{"compound": "Mn3F8", "space_group": "C2/m", "method": "r2SCAN+rVV10", "remark": "the magnetic order is undecided", "net magnetic moment μ [μ_B/atom]": 0.00}
{"compound": "monoclinic K2CuNiCl6", "space_group": "P2_1/c", "method": "HSE06+D3", "calculated VBM–CBM gap [eV]": 2.49}
{"compound": "tetragonal ordered Cs0.5Na0.5MnP", "space_group": "P4mm", "method": "r2SCAN+rVV10", "volume [Å3/atom]": 24.1}
{"compound": "Sm3Bi2", "space_group": "I4/mmm", "method": "DFT (r2SCAN)", "volume [Å3/atom]": 32.0}
{"compound": "monoclinic Lu3BO6", "space_group": "P2_1/c", "method": "DFT (r2SCAN)", "enthalpy of formation [eV/atom]": -3.48}
{"compound": "TiAuGa", "space_group": "P63/mmc", "method": "DFT (r2SCAN)", "volume [Å3/atom]": 16.4}
{"compound": "tetragonal KLaTi2O6", "space_group": "P4/mmm", "method": "r2SCAN+rVV10", "calculated min. direct gap [eV]": 2.49}
{"compound": "hexagonal VBeSi", "space_group": "P6_3/mmc", "method": "DFT (r2SCAN)", "enthalpy of formation [eV/atom]": -0.24}
{"compound": "hexagonal Ta5NiGa3", "space_group": "P6_3/mcm", "method": "r2SCAN+rVV10", "enthalpy of formation [eV/atom]": -0.28}
{"compound": "monoclinic Mg2AlV2O6", "space_group": "C2/m", "method": "r2SCAN+rVV10", "volume [Å3/atom]": 9.6}
{"compound": "Li2MnSiO4", "space_group": "Cmc21", "method": "DFT (PBE)", "max. atomic moment [μ_B]": 3.89, "saturation magnetic polarisation J_s [T]": 0.00, "energy change from FM to the most stable non-FM ordering [meV per magnetic atom]": -12}
{"compound": "trigonal GeAs4Te7", "space_group": "P3m1", "method": "rev-vdW-DF2", "volume [Å3/atom]": 28.0}
{"compound": "orthorhombic TiOF", "space_group": "Pna2_1", "method": "r2SCAN+U", "density ρ [g/cm3]": 4.02, "energy above the convex hull of competing phases [meV/atom]": 30, "measured": "TiOF (rutile, P42/mnm): density = 4.22 g/cm³ (X-ray density, X-ray cell)"}
{"compound": "LaBiIrO6", "space_group": "P-1", "method": "DFT (r2SCAN)", "calculated VBM–CBM gap [eV]": 0.56}
{"compound": "cubic LiMgCuGe", "space_group": "F-43m", "method": "DFT (PBE)", "volume [Å3/atom]": 14.8}
{"compound": "BaMgF4", "space_group": "Cmc21", "method": "DFT (r2SCAN)", "static relative permittivity": 10.6, "measured": "BaMgF4 (Cmc21): static permittivity = 10 (film)"}
{"compound": "YNi2Ga3", "space_group": "P6/mmm", "method": "DFT (r2SCAN)", "net magnetic moment μ [μ_B/atom]": 0.00}
{"compound": "hexagonal KAgS", "space_group": "P6_3/mmc", "method": "HSEsol", "calculated VBM–CBM gap [eV]": 1.29}
{"compound": "orthorhombic CaY2Ni3Sb3", "space_group": "Imm2", "method": "DFT (PBE)", "density ρ [g/cm3]": 6.44, "energy above the convex hull of competing phases [meV/atom]": 44, "E_coh [eV/atom]": 4.41, "total density of states (TDOS) at E_F [per eV per atom]": 0.49}
{"compound": "monoclinic RbNiAuS2", "space_group": "C2/m", "method": "r2SCAN+rVV10", "density ρ [g/cm3]": 5.77, "energy above the convex hull of competing phases [meV/atom]": 37, "E_coh [eV/atom]": 3.83}
{"compound": "tetragonal HfFeRu4Ge2", "space_group": "I4_1/amd", "method": "r2SCAN+rVV10", "net magnetic moment μ [μ_B/atom]": 0.51}
{"compound": "delafossite CoPdO2", "space_group": "R-3m", "method": "r2SCAN+U", "volume [Å3/atom]": 10.3}
{"compound": "monoclinic CsPb", "space_group": "C2/c", "method": "DFT (PBE)", "volume [Å3/atom]": 53.5}
{"compound": "tetragonal YbRu2P2", "space_group": "I4/mmm", "method": "DFT (r2SCAN)", "density ρ [g/cm3]": 9.33, "energy above the convex hull of competing phases [meV/atom]": -132, "E_coh [eV/atom]": 5.37, "total density of states (TDOS) at E_F [per eV per atom]": 0.45}
{"compound": "tetragonal Co2RuPd2", "space_group": "I4/mmm", "method": "DFT (r2SCAN)", "max. atomic moment [μ_B]": 2.12, "saturation magnetic polarisation J_s [T]": 0.00, "Fermi-level spin polarization magnitude [%]": 0.0, "energy change from FM to the most stable non-FM ordering [meV per magnetic atom]": -20.7}
{"compound": "Ruddlesden–Popper Sr3Co2O5Cl2", "method": "r2SCAN+U+rVV10", "net magnetic moment μ [μ_B/atom]": 0.33}
{"compound": "hexagonal K2Zn3As3", "space_group": "P-62m", "method": "r2SCAN+rVV10", "enthalpy of formation [eV/atom]": -0.34}
{"compound": "tetragonal Li2EuNb2O7", "space_group": "I4/mmm", "method": "DFT (r2SCAN)", "volume [Å3/atom]": 11.8}
{"compound": "orthorhombic Sr2NbN3", "space_group": "Cmc2_1", "method": "DFT (r2SCAN)", "net magnetic moment μ [μ_B/atom]": 0.00}
{"compound": "Pm3Ta2N6", "space_group": "I4/mmm", "method": "DFT (r2SCAN)", "density ρ [g/cm3]": 9.22, "energy above the convex hull of competing phases [meV/atom]": -97, "total density of states (TDOS) at E_F [per eV per atom]": 0.12}
{"compound": "orthorhombic RbLi2F3", "space_group": "Pbcn", "method": "DFT (r2SCAN)", "calculated VBM–CBM gap [eV]": 7.96}
{"compound": "Bi2Th5S13", "space_group": "P-3m1", "method": "r2SCAN+rVV10", "net magnetic moment μ [μ_B/atom]": 0.00}